DFT results

Formula, Case, Method, Remark, Area-normalised count of contacts from film zirconium to electrode oxygen [per nm²], d_min(Zr_film–O_electrode) [angstrom], Average Zr(film)–O(electrode) bond length [angstrom], Area-normalised count of contacts from film titanium to electrode oxygen [per nm²], d_min(Ti_film–O_electrode) [angstrom], Average Ti(film)–O(electrode) bond length [angstrom]
tetragonal (P4mm) PbZr0.5Ti0.5O3(001) sandwiched between LaO-terminated LaNiO3(001) electrodes under short-circuit conditions, "17 cation planes thick, ending in (Zr,Ti)O2, ordered alloy, cubic perovskite LaNiO3 strained to fit the film, abrupt single-domain model, at the interface that the polarization points away from", r2SCAN+rVV10, not checked against measurements; the electrode is strained by up to 5.1%, 3.1, 2.12, 2.12, 3.1, 2.13, 2.13